Q: What does GGA-PBEsol give for Co4Pt3 (Imm2)?
A: The E_f is 0.0 eV per atom.

Task: estimate the r²SCAN result for ordered Sn0.5Ge0.5Se (R-3m, rhombohedral).
Answer: E_f -0.3 eV per atom

Q: What does DFT-LDA give for Sn3Au2Ni2 (Amm2, orthorhombic)?
A: The E_f is 0.0 eV per atom.

Task: estimate the GGA-PBEsol result for Rh4MnTi5 (P4/mmm, tetragonal).
Answer: E_f -0.7 eV per atom

Q: What does GGA-PBEsol give for NiFe7 (Pmmm, orthorhombic)?
A: The E_f is 0.0 eV per atom.

In the lab, MoC (P-6m2) shows a formation enthalpy of -8.4 kJ/mol (simple hexagonal, 298 K).
Q: What does RPA@r2SCAN give for WC-type MoC?
A: The E_f is -0.2 eV per atom.

Q: What does HSE give for WOs2Ni (P4/mmm) (remark: doubtful: it includes the strain energy of another functional's geometry)?
A: The E_f is 0.1 eV per atom.

Task: estimate the vdW-DF-cx result for Ru2SrSe6 (P-31m, trigonal).
Answer: E_f -0.5 eV per atom

Q: What does SevenNet-l3i5 (machine-learned potential) give for CdCu2SiTe4 (Ama2, orthorhombic)?
A: The E_f is -0.2 eV per atom.

Task: estimate the SevenNet-0+D3(BJ) (machine-learned potential) result for Pb2Zn2SeTe3 (P3m1).
Answer: E_f -0.3 eV per atom

Q: What does PET-OMat-S (machine-learned potential) give for Al8MoTi3 (Cm, monoclinic)?
A: The E_f is -0.4 eV per atom.

Task: estimate the TM result for NiBaGe2 (R-3m, rhombohedral) (remark: doubtful: it includes the strain energy of another functional's geometry).
Answer: E_f -0.5 eV per atom